First-principles data

compound; case; functional; remark; lower bound on log10(r_uptake on Pt(111) / r_uptake on SiO2) at 250 °C; lower bound on log10(r_uptake on Pt(111) / r_uptake on SiO2) at 350 °C; upper limit of log10 of the uptake rate on Pt(111) over that on SiO2 at 250 °C; upper limit of log10 of the uptake rate on Pt(111) over that on SiO2 at 350 °C
clean (111) surface of platinum in comparison with amorphous SiO2 bearing 4.1 OH per square nanometer; "initial uptake of HfCl4 after the inhibitor trimethoxy(propyl)silane (100 Pa; a layer with a one-molecule gap in each cell wherever it stays), partial pressure of the precursor: 10 Pa"; transition-state theory on rev-vdW-DF2//r2SCAN+rVV10 (no better than guessing on published processes); "this method missed its lab check on sticking probabilities; first steps on ideal surfaces, not a film's selectivity; one patch of a glass that a learned potential made; the limits are for a further step that takes 1 s or no time; the slab has a lower form; this approach missed its lab check on selectivity; uptake on Pt(111) is rough"; -2.8; -4.3; 0.4; 1.0